{"compound": "FePdPt2 intermetallic", "space_group": "P4/mmm", "method": "DFT (PBEsol)", "volume [Å³ per atom]": 14.3}
{"compound": "TiZrSi2N4O2", "space_group": "P1", "system": "(2,2) superlattice", "method": "WC", "volume [Å³ per atom]": 14.7}
{"compound": "InSn intermetallic", "space_group": "P4/mmm", "system": "(3,3) superlattice", "method": "DFT (PBE)", "volume [Å³ per atom]": 27.9}
{"compound": "2H-WSSe", "space_group": "P6_3mc", "method": "DFT (LDA)", "volume [Å³ per atom]": 18.3}
{"compound": "indium aluminum phosphide InAlP2", "space_group": "P-4m2", "method": "PET-MAD-S 1.6 (machine-learned potential)", "volume [Å³ per atom]": 23.0}
{"compound": "Pb2Al4CaBaSi2", "space_group": "P3m1", "system": "(1,1) superlattice", "method": "MACE-MPA-0 (machine-learned potential)", "volume [Å³ per atom]": 26.0}
{"compound": "barium palladium arsenide BaPd2As2", "space_group": "C2/m", "method": "DFT (PBEsol)", "volume [Å³ per atom]": 20.8}
{"compound": "tungsten chromium molybdenum nitride W2CrMoN4", "space_group": "P-3m1", "system": "(1,1) superlattice", "method": "MACE-MPA-0 (machine-learned potential)", "volume [Å³ per atom]": 9.7}